First-principles data

Within DFT-HSE06, Y2Zr2O7 in Fd-3m is found to have a computed smallest direct gap of 4.527 eV.